Computed values

Compound & Space group & System & Theory & Result \\
\hline
In4AsP3 & Amm2 & - & r2SCAN+rVV10 & density 4.98 g/cm³; energy above competing phases 4 meV/atom; cohesive energy 3.39 eV/atom \\
V3BO6 & Pnma & (011) surface & DFT-r2SCAN & surface energy 1.68 J/m2 \\
Bi$_{2}$Pd$_{3}$Sr & C2/m, #12 & - & r2SCAN+rVV10 & bulk modulus 78 GPa \\
NbO$_{5}$As & P4/n, #85 & - & DFT-r2SCAN & shear modulus 54 GPa; Young's modulus 124 GPa \\
ZnNi$_{6}$Pr$_{12}$ & Im-3, #204 & - & DFT-r2SCAN & volume 26.8 Å³/atom \\
Ag$_{3}$Pd$_{6}$Ge & P2$_{1}$/m, #11 & (31-1) slab & DFT-r2SCAN & surface energy 1.23 J/m2 \\
AlMg$_{2}$AgTe$_{4}$ & I-42m, #121 & - & ensemble Monte Carlo (on r2SCAN's valleys corrected by HSE06) & fall of the electrons' velocity between the field of its maximum and twice that field 25 %; maximum drift velocity of electrons 1.40 10⁷ cm/s; field at which electrons reach 90% of their maximum velocity 23 kV/cm; electron mobility along the field by Monte Carlo 770 cm²/(V s); field at the electrons' peak velocity 33 kV/cm; mean energy of electrons at 20 kV/cm 0.076 eV \\
ZnCaSe$_{2}$ & Pmn2$_{1}$, #31 & - & DFT-HSE06 & theoretical least direct gap 2.56 eV \\